{"compound": "CaPbMo2O8", "space_group": "I-4", "system": "neutral Mo vacancy (site 2 of 2), 24-atom cell, from the pure elements", "method": "r2SCAN", "defect formation energy [eV]": 15.2}
{"compound": "Al₃Hf", "space_group": "No. 12", "system": "V(Al)⁰ center (site 2 of 3), 32-atom supercell, Hf-rich conditions", "method": "PET-OMAD-S (machine-learned potential)", "defect formation energy [eV]": 1.0}